bare (111)-oriented iridium surface, surface Ir atom (bonded to 9 Ir, and to F of the adsorbate; 0.1 Å above the adsorbate-free surface's top heavy atom) beside adsorbed atomic F, adsorbed at an areal density of 0.98/nm² | r2SCAN+rVV10 | smallest bond length d(Ir–Ir): 2.69 Å | largest bond length d(Ir–Ir): 2.74 Å | Ir–F bond length to the adsorbate: 1.94 Å